Calculated properties

crystal	symmetry	system	theory	lattice constant a [Å]	lattice constant b [Å]	lattice constant c [Å]	density [g/cm³]	mean distance to the nearest neighbour [Å]	mean distance from the Nb site to its 6 nearest neighbours [Å]
Ta2W2NbC5	C2	at 8 GPa	PBEsol	6.387	5.105	6.538	13.75	2.188	2.214